{"formula": "gaseous InClI2", "case": "name: chlorodiiodoindium", "xc": "B2GP-PLYP-D3(BJ)//ωB97X-D3(BJ)", "remark": "not checked against measurements", "vertical ionization energy [eV]": 9.83, "adiabatic ionization energy [eV]": 9.45, "adiabatic electron affinity [eV]": 2.39}
{"formula": "gaseous AsO2I", "case": "name: iododioxoarsenic", "xc": "CCSD(T)//ωB97X-D3(BJ)", "remark": "not checked against measurements", "vertical ionization energy [eV]": 10.90, "adiabatic ionization energy [eV]": 10.93, "adiabatic electron affinity [eV]": 2.93}
{"formula": "gaseous Rh(OH)3", "case": "name: trihydroxorhodium", "xc": "PBE0-D3(BJ)//ωB97X-D3(BJ)", "remark": "not checked against measurements", "vertical ionization energy [eV]": 9.22, "adiabatic ionization energy [eV]": 9.00, "vertical electron affinity [eV]": 0.82, "adiabatic electron affinity [eV]": 1.97, "anion vertical detachment energy [eV]": 2.72}
{"formula": "gaseous IrBr", "case": "name: iridium monobromide", "xc": "CCSD(T)//ωB97X-D3(BJ)", "remark": "not checked against measurements", "vertical ionization energy [eV]": 8.75, "adiabatic ionization energy [eV]": 8.81}
{"formula": "gaseous CoBr(CO)", "case": "name: bromo(carbonyl)cobalt", "xc": "r2SCAN-D4//ωB97X-D3(BJ)", "remark": "not checked against measurements", "vertical ionization energy [eV]": 9.06, "adiabatic ionization energy [eV]": 9.02, "vertical electron affinity [eV]": 1.71, "adiabatic electron affinity [eV]": 2.03, "anion vertical detachment energy [eV]": 2.13}
{"formula": "gaseous CrO2(OH)", "case": "name: hydroxodioxochromium", "xc": "r2SCAN-D4//ωB97X-D3(BJ)", "remark": "not checked against measurements; the double hybrid and the other functionals disagree", "vertical ionization energy [eV]": 10.28, "adiabatic ionization energy [eV]": 9.99, "vertical electron affinity [eV]": 1.80, "adiabatic electron affinity [eV]": 2.29}
{"formula": "gaseous CuCl(PH3)", "case": "name: chloro(phosphine)copper", "xc": "ωB97M-V//ωB97X-D3(BJ)", "remark": "not checked against measurements", "vertical ionization energy [eV]": 9.36, "adiabatic electron affinity [eV]": 0.07, "anion vertical detachment energy [eV]": 0.57}
{"formula": "gaseous XeF", "case": "name: xenon monofluoride", "xc": "r2SCAN-D4//ωB97X-D3(BJ)", "remark": "not checked against measurements", "vertical ionization energy [eV]": 11.91, "adiabatic ionization energy [eV]": 10.72, "vertical electron affinity [eV]": 2.70, "adiabatic electron affinity (the anion is in loosely held pieces) [eV]": 3.07, "anion vertical detachment energy (the anion is in loosely held pieces) [eV]": 3.34}